Calculated properties

* quartz (silicon dioxide) (P3<sub>2</sub>21), substitutional P impurity at the Si site neighboring a substitutional Ga impurity at the Si site, in its lowest form at each charge: DD-r²SCAN (remark: not checked against measurements) relaxation volume at charge +1, Fermi level at the top of the valence band -0.9 Å^3, defect relaxation volume in charge state +1 at E<sub>F</sub> = E<sub>CBM</sub> 19.7 Å^3
* indium(III) phosphide (InP), interstitial H neighboring a substitutional Se impurity at the P site, in its lowest form at each charge: r2SCAN (remark: the pair may not be bound) relaxation volume at charge +2, Fermi level at the top of the valence band 24.1 Å^3, defect relaxation volume in charge state +2 at E<sub>F</sub> = E<sub>CBM</sub> 51.5 Å^3, lowest (most negative or least positive) strain derivative of the formation energy among defect orientations, (001) biaxial tension, charge state +2, Fermi level at the valence band maximum -97 meV/%, largest (most positive) strain derivative of the formation energy among defect orientations, (001) biaxial tension, charge state +2, Fermi level at the valence band maximum -86 meV/%, dE_f/dε for uniaxial stress ∥ [110] (ε > 0 in tension, q = +2, E<sub>F</sub> = E<sub>VBM</sub>, min. over orientations) -59 meV/%, max. dE_f/dε over orientations (uniaxial stress ∥ [110], tensile ε > 0, q = +2, E<sub>F</sub> = E<sub>VBM</sub>) -37 meV/%
* niobium trialuminide (NbAl<sub>3</sub>) (I4/mmm), bound S–vacancy pair, with the vacancy on the Al site,, the lowest of the inequivalent Al sites, S next to 4 Nb and 8 Al: r2SCAN (remark: rough, from a coarse k-mesh) trace of the relaxation volume tensor -1.3 Å^3
* α-Al2O3 (R-3c), Hf on Al's site next to interstitial O, in its lowest form at each charge: DD-r²SCAN (remark: not checked against measurements) relaxation volume at charge +2, Fermi level at the top of the valence band 19.8 Å^3, defect relaxation volume in charge state +2 at E<sub>F</sub> = E<sub>CBM</sub> 35.9 Å^3
* gallium(III) arsenide (GaAs), interstitial Mo, in its lowest form at each charge: DD-r²SCAN relaxation volume at charge +1, Fermi level at the top of the valence band 9.8 Å^3, defect relaxation volume in charge state +1 at E<sub>F</sub> = E<sub>CBM</sub> 28.0 Å^3, biaxial strain coefficient of the formation energy ((001) plane, tensile strain positive) in charge state +1, Fermi energy at the valence-band maximum -52 meV/%, dE_f/dε for uniaxial stress ∥ [110] (ε > 0 in tension, q = +1, E<sub>F</sub> = E<sub>VBM</sub>, min. over orientations) -32 meV/%, max. dE_f/dε over orientations (uniaxial stress ∥ [110], tensile ε > 0, q = +1, E<sub>F</sub> = E<sub>VBM</sub>) -19 meV/%
* 4H-silicon carbide, substitutional P impurity at the C site neighboring a substitutional Be impurity at the Si site, in its lowest form at each charge: r2SCAN (remark: the spin is unsure; not checked against measurements) relaxation volume at charge +1, Fermi level at the top of the valence band 7.6 Å^3, defect relaxation volume in charge state +1 at E<sub>F</sub> = E<sub>CBM</sub> 7.9 Å^3, biaxial strain coefficient of the formation energy ((001) plane, tensile strain positive) in charge state +1, Fermi energy at the valence-band maximum -163 meV/%, dE_f/dε for uniaxial stress ∥ [100] (ε > 0 in tension, q = +1, E<sub>F</sub> = E<sub>VBM</sub>, min. over orientations) -166 meV/%, max. dE_f/dε over orientations (uniaxial stress ∥ [100], tensile ε > 0, q = +1, E<sub>F</sub> = E<sub>VBM</sub>) -15 meV/%
* cubic BAs (F-43m), Be on B's site next to interstitial H, in its lowest form at each charge: DD-r²SCAN (remark: not checked against measurements) relaxation volume of the defect with charge 0 9.6 Å^3, minimum dE_f/dε over defect orientations for biaxial tensile strain in the (001) plane, charge state 0 -139 meV/%, (dE_f/dε_∥)_max over orientations, (001) biaxial strain, tension positive, q = 0 -124 meV/%, lowest slope of formation energy vs. tensile strain among defect orientations, uniaxial stress along [110], charge 0 -74 meV/%, maximum ∂E<sub>form</sub>/∂ε over orientations, uniaxial tension along [110] with lateral relaxation, charge state 0 -49 meV/%
* β-gallium(III) oxide (C2/m), substitutional Mg impurity at the Ga site neighboring a substitutional Ca impurity at the Ga site, in its lowest form at each charge: HSE06 (remark: not checked against measurements) relaxation volume of the defect with charge 0 16.5 Å^3, dE_f/dε for biaxial strain in the (001) plane, tension positive, q = 0 -413 meV/%, ∂E<sub>form</sub>/∂ε for [100] uniaxial loading with free lateral relaxation, tensile strain positive, charge 0 -147 meV/%
* aluminum nitride (AlN), substitutional S impurity at the N site neighboring a substitutional Be impurity at the Al site, in its lowest form at each charge: DD-r²SCAN (remark: not checked against measurements) relaxation volume at charge +1, Fermi level at the top of the valence band 9.9 Å^3, defect relaxation volume in charge state +1 at E<sub>F</sub> = E<sub>CBM</sub> 16.9 Å^3, biaxial strain coefficient of the formation energy ((001) plane, tensile strain positive) in charge state +1, Fermi energy at the valence-band maximum -100 meV/%, dE_f/dε for uniaxial stress ∥ [100] (ε > 0 in tension, q = +1, E<sub>F</sub> = E<sub>VBM</sub>, min. over orientations) -47 meV/%, max. dE_f/dε over orientations (uniaxial stress ∥ [100], tensile ε > 0, q = +1, E<sub>F</sub> = E<sub>VBM</sub>) -12 meV/%
* titanium mononitride (TiN), Ti-site vacancy neighboring a substitutional Ni impurity at the Ti site, in the lowest form on its migration path: PBEsol (remark: not checked against measurements) trace of the relaxation volume tensor -2.5 Å^3
* cuprite copper(I) oxide, interstitial H neighboring a substitutional Zn impurity at the Cu site, in its lowest form at each charge: r2SCAN (remark: not checked against measurements) relaxation volume of the defect with charge 0 3.4 Å^3, minimum dE_f/dε over defect orientations for biaxial tensile strain in the (001) plane, charge state 0 -29 meV/%, (dE_f/dε_∥)_max over orientations, (001) biaxial strain, tension positive, q = 0 38 meV/%, lowest slope of formation energy vs. tensile strain among defect orientations, uniaxial stress along [110], charge 0 -8 meV/%, maximum ∂E<sub>form</sub>/∂ε over orientations, uniaxial tension along [110] with lateral relaxation, charge state 0 14 meV/%
* wurtzite GaN (P63mc), B on Ga's site next to interstitial Ga, in its lowest form at each charge: HSE06 (remark: not checked against measurements) relaxation volume at charge +1, Fermi level at the top of the valence band 14.1 Å^3, defect relaxation volume in charge state +1 at E<sub>F</sub> = E<sub>CBM</sub> 20.2 Å^3, biaxial strain coefficient of the formation energy ((001) plane, tensile strain positive) in charge state +1, Fermi energy at the valence-band maximum -337 meV/%, dE_f/dε for uniaxial stress ∥ [100] (ε > 0 in tension, q = +1, E<sub>F</sub> = E<sub>VBM</sub>, min. over orientations) -144 meV/%, max. dE_f/dε over orientations (uniaxial stress ∥ [100], tensile ε > 0, q = +1, E<sub>F</sub> = E<sub>VBM</sub>) -55 meV/%